DFT results

magnesium lead oxide MgPbO2, two-dimensional crystal | PBEsol | length of lattice vector a 3.969 Å | average distance from each atom to its closest neighbor 2.131 Å | separation of the outermost nuclei along the surface normal 10.74 Å | shortest center-to-vertex distance in the O coordination polyhedron 1.986 Å | maximum distance from O to its first-shell neighbors 2.318 Å
Ge2STe (Pm), +1.5% shear strain between [001] and [010] | PBEsol (remark: without LO-TO splitting) | highest-frequency Γ mode without LO–TO splitting 243 1/cm